DFT results

Within r2SCAN, tetragonal Sr5Pt2In [I4/mcm, #140] is found to have an EFG Vzz (Pt) of -18.0 ×10²¹ V/m² and an asymmetry parameter of the electric field gradient at Pt of 0.07.
Free holes in triclinic CaBi2F12 [P-1, #2] was studied in HSE06 + SOC (remark: The holes are so heavy that they may hop rather than move in bands, which the calculation assumes), where its peak τ-scaled power factor σS²/τ at 300 K equals 6.2 ×10¹⁰ W/(m K² s), its peak τ-scaled power factor σS²/τ at 600 K equals 6.5 ×10¹⁰ W/(m K² s) and its peak τ-scaled power factor σS²/τ at 900 K equals 6.0 ×10¹⁰ W/(m K² s).
Within r2SCAN + SOC, HfNbMn4 [P-3m1] is found to have a MAE per unit volume of 0.38 MJ/m³ and an E_MAE of 0.054 meV per magnetic atom.
PbI2/ZrNI bilayer was studied in r2SCAN+rVV10, where its interface dipole energy equals 0.006 eV.